First-principles data

| Formula | Case | Theory | Remark | Result |
|---|---|---|---|---|
| wurtzite aluminum nitride | defect pair of an O atom occupying a N lattice site and a Hf atom occupying an Al lattice site, charge +1, spin 1/2, about C1 symmetry, nucleus: N with 4 Al at 1.88 to 1.89 Å, 3.55 Å from the atom with the most spin | DD-PBE0 on HSE06 geometries | - | isotropic hyperfine parameter A_iso of ¹⁴N 29.0 MHz; ¹⁴N anisotropic hyperfine constant b (A∥ = a + 2b) 2.44 MHz; e²Qq/h (¹⁴N) 0.20 MHz; net spin within the atom's Voronoi cell 0.061 electrons |
| alpha-gallium nitride | defect pair of a H interstitial and a Li atom occupying a Ga lattice site, charge 0, spin 1/2, about Cs symmetry, nucleus: N with 4 Ga at 1.94 to 1.96 Å, 3.0 Å from the atom with the most spin, mean of 2 alike | DD-PBE0 on HSE06 geometries | - | isotropic hyperfine parameter A_iso of ¹⁴N 3.28 MHz; ¹⁴N anisotropic hyperfine constant b (A∥ = a + 2b) 3.02 MHz; e²Qq/h (¹⁴N) 0.31 MHz; net spin within the atom's Voronoi cell 0.054 electrons |
| hexagonal boron nitride | defect pair of antisite B on the N sublattice and an Al atom occupying a B lattice site, at the measured lattice, charge +1, spin 1/2, about Cs symmetry, nucleus: N with 3 B at 1.40 to 1.46 Å, 2.71 Å from the atom with the most spin, mean of 2 alike | DD-PBE0 on HSE06 geometries | - | isotropic hyperfine parameter A_iso of ¹⁴N 1.41 MHz; ¹⁴N anisotropic hyperfine constant b (A∥ = a + 2b) 2.17 MHz; e²Qq/h (¹⁴N) 0.51 MHz; net spin within the atom's Voronoi cell 0.038 electrons |
| beta-silicon nitride | Ag atom occupying a Si lattice site, charge +1, spin 2, about Cs symmetry, nucleus: N with 2 Si at 1.69 to 1.71 Å and 1 Ag at 2.02 Å, 3.35 Å from the atom with the most spin, mean of 2 alike | DD-PBE0 on HSE06 geometries | the ground state is unsure | isotropic hyperfine parameter A_iso of ¹⁴N 6.15 MHz; ¹⁴N anisotropic hyperfine constant b (A∥ = a + 2b) 5.68 MHz; e²Qq/h (¹⁴N) 3.13 MHz; net spin within the atom's Voronoi cell 0.571 electrons |
| cubic diamond (carbon) | defect pair of N at a substitutional site and Al at a substitutional site, charge -1, spin 1/2, about Cs symmetry, nucleus: N with 2 C at 1.41 Å and 1 Al at 1.71 Å, part of the defect, 1.99 Å from the atom with the most spin | DD-PBE0 on HSE06 geometries | - | isotropic hyperfine parameter A_iso of ¹⁴N 111 MHz; ¹⁴N anisotropic hyperfine constant b (A∥ = a + 2b) 11.3 MHz; e²Qq/h (¹⁴N) 4.51 MHz; net spin within the atom's Voronoi cell 0.208 electrons |
| sinoite (disilicon dinitride oxide) | Cr atom occupying a Si lattice site, charge -1, spin 3/2, about C1 symmetry, nucleus: N with 2 Si at 1.67 to 1.68 Å and 1 Cr at 1.91 Å, 1.91 Å from the atom with the most spin | r2SCAN on HSE06 geometries | in a test radical the isotropic part was over 25% off the all-electron value | isotropic hyperfine parameter A_iso of ¹⁴N -3.23 MHz; ¹⁴N anisotropic hyperfine constant b (A∥ = a + 2b) 0.57 MHz |